Simulation summary

Mg₅S₃SeTe [#44]
functional: DFT (LDA)
heat of formation: -1.30 eV per atom

SiSbSe3 [R-3]
functional: SevenNet-0+D3(BJ) (machine-learned potential)
heat of formation: -0.38 eV per atom

LaAu₅ [#216]
functional: DFT-r2SCAN
heat of formation: -0.54 eV per atom

In₄Sb₃N [#215]
functional: DFT-HSE06
remark: doubtful: it includes the strain energy of another functional's geometry
heat of formation: 0.07 eV per atom

Au₂SiSe₃ [#36]
functional: MS2
remark: doubtful: it includes the strain energy of another functional's geometry
heat of formation: -0.12 eV per atom

Mg2CdZnO4 [P-4m2]
functional: revTPSS
remark: doubtful: it includes the strain energy of another functional's geometry
heat of formation: -1.89 eV per atom

H₂P₂ZrO₆ [#164]
functional: DFT-r2SCAN
remark: doubtful: it includes the strain energy of another functional's geometry
heat of formation: -2.36 eV per atom

SrY₂P [#166]
functional: DFT-r2SCAN
heat of formation: -0.83 eV per atom

YRhAu₂ [#123]
functional: DFT-r2SCAN
heat of formation: -0.72 eV per atom

Ta₂IrPtCu₂Al₂ [#115]
functional: DFT-HSE06
remark: doubtful: it includes the strain energy of another functional's geometry
heat of formation: -0.56 eV per atom

ScBiAs₂Se₄Te₂ [#8]
functional: PET-OMAD-S+D3(BJ) (machine-learned potential)
heat of formation: -0.48 eV per atom

BeCd₃Te₃Se [#160]
functional: DFT-PBEsol
heat of formation: -0.40 eV per atom